rev-vdW-DF2 run on Ru(Me-amd)2(CO)2 adsorbed on Ru(0001) precovered with 5.7 NH per nm², 1.59 nm² cell, Me-amd: N,N'-dimethylacetamidinate finished: minimum Ru-Ru bond length between adsorbate and surface = 2.77 Å, closest N(ads)–Ru(surf) contact = 2.14 Å, closest H(ads)–Ru(surf) contact = 2.01 Å, closest C(ads)–Ru(surf) contact = 2.02 Å, d_max(C-N) within the adsorbate = 1.48 Å, C-C bond length of the adsorbed species = 1.51 Å